DFT results

Within HSE06+D3(BJ), BiSbTe (space group C2/m) (at 1 GPa) is found to have a density of states N(E) averaged over approximately E_F ± 0.2 eV of 0.108 states/eV per atom.
Within r2SCAN, CoB (space group P63/mmc) is found to have a density of states N(E) averaged over approximately E_F ± 0.2 eV of 0.182 states/eV per atom, a ⟨v_F⟩ of 5.517 10⁵ m/s, a free-carrier plasma energy averaged over all directions of 4.325 eV, a basal-plane Drude plasma energy ħω_p of 4.044 eV, a Drude plasma energy ħω_p along the c axis of 4.838 eV and a direction-averaged ρλ of 14.98 10⁻¹⁶ Ω m².